compound, method, optical depth of the first electron [eV]
F on a 4-fold site with a neighboring Sr atom in HfO2 for Δμ(O) = −1.6 eV, DFT-HSE06, 0.000